DFT results

C₆H₄S₄ in P1̄, #2, under an applied pressure of 1.5 GPa; MVS; calculated direct band gap: 1.835 eV
Nb₃B₄ in Immm, #71, +1.6% (010) biaxial strain; rev-vdW-DF2; electronic DOS in a window of about ±0.2 eV centered on the Fermi energy: 0.298 states/eV per atom
VCrAs2 in Pmc21; PBEsol+DMFT; maximum PM-phase persistent d-shell moment: 0.700 μB; largest instantaneous d-shell moment m_inst: 2.136 μB; m*/m_band: 1.594
Cr₄ZrSe₈ in P3̄m1, #164, ferromagnetic (101̄0) sheets with alternating magnetization; HSE06; largest single-site spin moment (m_max): 3.007 μB
Pt₃SSe₅ in P31m, #157, uniaxial strain ∥ [112̄0]: +1%; vdW-DF3-opt1; total energy per atom referenced to zero strain: 0.661 meV per atom; uniaxial stress (+ tensile, − compressive): 1.234 GPa
C16H6Cl2N4 in P21/c, at 1 GPa; PET-OMAD-S+D3(BJ) (machine-learned potential) (remark: without LO-TO splitting); highest optical phonon frequency at Γ: 3109 cm⁻¹
K₂TaAlO₆ in Fm3̄m, #225; PBEsol; electronic DOS in a window of about ±0.2 eV centered on the Fermi energy: 0.601 states/eV per atom
SrAg₂Sn₂ in P4/nmm, #129; HSE06; E_form: -0.34 eV atom⁻¹
Ag₂CdSiS₃Te in Cm, #8, +2.4% (001) biaxial strain; HLE17; hole effective mass mh* harmonically averaged over directions: 1.026 m₀
Sn₃Si₃N₈ in C2, #5; PBEsol; hole effective mass mh* harmonically averaged over directions: 1.433 m₀
TaRu₄NiAl₂ in R3̄m, #166; SevenNet-l3i5 (machine-learned potential); K0: 225 GPa
Sc₄GaC₂Bi in P6̄m2, #187; PET-OMat-S (machine-learned potential); E_form: -0.62 eV atom⁻¹
C₁₄H₈N₂Se₃ in Pca2₁, #29, under an applied pressure of 8 GPa; LDA; conduction-band effective mass: 1.83 m₀
Mg₄GaIn₅ in P4/mmm, #123; PBEsol; average volume per atom: 22.3 Å³ per atom
Y₄Ni₃Pt in P4/mmm, #123, constrained to the Y₄Rh₃Pt lattice; r2SCAN; electronic DOS in a window of about ±0.2 eV centered on the Fermi energy: 0.633 states/eV per atom
CrTi₅ZrN₇ in R3m, #160; r2SCAN-L; magnetization M: 0.16 μB per atom
In₆PBi₂Sb₃ in Cm, #8; rev-vdW-DF2; electronic DOS in a window of about ±0.4 eV centered on the Fermi energy: 0.109 states/eV per atom
Ni2Pd2In5Bi in P3m1; HSE12s+SOC; electronic DOS in a window of about ±0.2 eV centered on the Fermi energy: 0.302 states/eV per atom
bismuth oxyselenide in I4/mmm, #139; PBEsol; calculated direct band gap: 1.425 eV
Tl₈Al in I4/mmm, #139; mBEEF; average volume per atom: 28.8 Å³ per atom
Cd₂Zn₂Se₃Te in C2, #5, -1% (001) biaxial strain; mBEEF; conduction-band effective mass: 0.12 m₀
LaFCl₂ in P6₃/mmc, #194, +1.6% (0001) biaxial strain; vdW-DF-C09 (remark: doubtful: it relaxed to a cell whose proportions differ from the given one's by over 8%); average volume per atom: 22.8 Å³ per atom
LiLuO₂ in I4₁/amd, #141, -0.75% (110) biaxial strain; PET-OMat-S (machine-learned potential); average volume per atom: 11.8 Å³ per atom
FrKMnF₅ in Pmmm, #47; PBEsol; E_form: -2.67 eV atom⁻¹